Calculated properties

Task: estimate the r²SCAN+rVV10 result for P21/m MoTe2(001) on Cmcm CaAg(010).
Answer: interfacial work of separation 1.14 J m-2, shortest interatomic distance across the interface 3.00 Å and work function difference (film minus the substrate) 1.86 eV

Task: estimate the r²SCAN+rVV10 result for a bcc chromium(100)/rhombohedral Ba2NF(10-14) junction (remark: this method failed a lab check: work of separation).
Answer: interfacial work of separation 1.15 J m-2

Q: What does r²SCAN+rVV10 give for a cubic nickel monoaluminide (110)/trigonal GST(0001) junction (remark: this method failed a lab check: work of separation)?
A: The interfacial work of separation is 0.71 J m-2.

Q: What does r²SCAN+rVV10 give for a hexagonal palladium monotelluride (10-10)/trigonal Sb2Te(0001) junction?
A: The interfacial work of separation is 0.43 J m-2, the shortest interatomic distance across the interface is 3.09 Å and the work function difference (film minus the substrate) is 0.65 eV.